DFT results

Crystal & Method & Remark & Threshold voltage shift [V] & Added thickness [Å] & Formation energy per cation from the crystalline oxide [eV] \\
\hline
amorphous SiO$_2$/HfO$_2$ stack with an oxide layer whose cations are 75% actinium and 25% zirconium & r²SCAN & a learned potential made the glass & -0.520 & 3.19 & -0.444 \\
amorphous SiO$_2$–HfO$_2$ dielectric stack incorporating an interlayer of lithium oxide & r²SCAN & a learned potential made the glass & -0.852 & 0.933 & -0.666 \\
amorphous SiO$_2$/HfO$_2$ stack with an oxide layer whose cations are 50% germanium and 50% magnesium & r²SCAN & a learned potential made the glass & -0.179 & 2.05 & 0.185 \\
amorphous SiO$_2$/HfO$_2$ stack with an oxide layer whose cations are 50% calcium and 50% zirconium & r²SCAN & a learned potential made the glass & -0.482 & 2.33 & -0.205 \\